GGA-PBE predicts that HfTiGe2Si2 [C2] has a shortest interatomic distance of 2.635 Å.
GGA-PBEsol predicts that VTaO4 [I-4m2] has a net magnetization of 0.32 μB/atom.
MS2 gives Al12As9Sb2P [Pm] (remark: doubtful: it includes the strain energy of another functional's geometry) an alloy formation enthalpy from the Pmm2 parent compounds Al4As3Sb and Al4As3P of 4.645 meV/atom.
RPBE+D3 predicts that a (010) film of Hg2ZnTe3 (about 13 Å thick ({110} on the underlying cubic axes)) has an E_vac − E_CBM of 3.92 eV.
r²SCAN predicts that a freestanding sheet of In2Ga2Te3Se (remark: doubtful) has an E_vac − E_CBM of 3.70 eV.
LDA gives NiSi(110) [Pmmn] (8.8 Å thick) a D(E) averaged from about 0.2 eV below to about 0.2 eV above E_F of 0.235 states/eV per atom.
PET-OMat-S (machine-learned potential) predicts that EuMnO2 [R-3m] (remark: not the ground state) has a min. optical phonon freq. at Γ (imag. as negative) of 93.27 cm^-1.
r²SCAN predicts that the (100) surface of HfSi4C5 [I-4] (7.1 Å film) has an ionisation energy of 5.24 eV.